Simulation summary

PBE predicts that ordered Ba0.5Sr0.5TiO3 (space group Fm-3m, cubic) (+4.5% biaxial strain in the (001) plane) has an atomic volume of 13.5 Å³ per atom.